SCAN+rVV10 predicts that Hf$_{2}$O (#58) has a mean atomic volume of 14.8 A^3/atom. PBEsol+DMFT predicts that BaCoCuP2 (I-4m2) has a largest persistent d-electron local moment in the paramagnet of 0.317 μ_B, a maximum instantaneous local moment of a d shell of 1.450 μ_B and a quasi-particle mass in units of the bare band mass of 1.286. WC gives MnAu$_{2}$Ga (#225) ([110] axis strained uniaxially by +2.4%) a theoretical electronic band gap of 0.00 eV. PET-MAD-S 1.6 (machine-learned potential) gives BaSrMgB$_{2}$S$_{6}$ (#8) (+1% biaxial strain parallel to (100)) a mean atomic volume of 22.2 A^3/atom. r²SCAN gives VNi$_{6}$In (#123) (remark: doubtful) an electron-phonon resistivity at 300 K of 16.2 μΩ-cm. PET-OMAD-S (machine-learned potential) predicts that MgCdI$_{2}$ (#194) has a mean atomic volume of 38.0 A^3/atom. PBEsol gives Sc3C2 (R-3c) a lowest zone-centre optic mode frequency (negative when imaginary) of 45.73 cm⁻¹. PET-OMat-S+D3(BJ) (machine-learned potential) predicts that SrLi$_{2}$GeS$_{2}$Se$_{2}$ (#5) (-2% biaxial strain parallel to (001)) has a strain energy of 5.080 meV per atom and an average of the two in-plane principal stresses (tension taken as positive) of -1.897 GPa. PBEsol gives Pd$_{3}$MoSe$_{5}$ (#146) a bulk modulus B$_{0}$ of 95 GPa. PBEsol predicts that Mg4HgO5 (C2/m) (remark: without LO-TO splitting) has a highest-frequency Γ mode without LO–TO splitting of 563 cm⁻¹. HSE06 gives AgZn$_{2}$InO$_{4}$ (#121) (under uniaxial strain of -3% in the [110] direction, other dimensions fixed) a theoretical lowest direct bandgap of 1.187 eV, a strain energy of 6.684 meV per atom and a stress along the uniaxial loading direction (positive for tension) of -5.195 GPa. HSE06 predicts that NbMoGe$_{2}$ (#156) has a mean atomic volume of 16.3 A^3/atom.